Simulation summary

Compound	Method	Remark	Log10 of the reaction probability per collision (100 °C, high-pressure limit)	Log10 of the reaction probability per collision (200 °C, high-pressure limit)	Log10 of the reaction probability per collision (300 °C, high-pressure limit)	Log10 of the reaction probability per collision (400 °C, high-pressure limit)
the gas-phase ligand exchange SiF(CH3)3 + Al(CH3)3 → Si(CH3)4 + Al(CH3)2F	transition-state theory with Eckart tunneling on ωB97M-V//ωB97X-D3(BJ)	not checked against measurements	-15.3	-13.3	-12.0	-11.0